First-principles data

| formula | space group | system | functional | ΔH_f [eV/atom] |
|---|---|---|---|---|
| Ru₂B₃ | P6₃/mmc, hexagonal | - | r2SCAN meta-GGA | -0.36 |
| VPbO₃Cl | Pca2₁, orthorhombic | ISPIN = 1 | r2SCAN+rVV10 | -2.10 |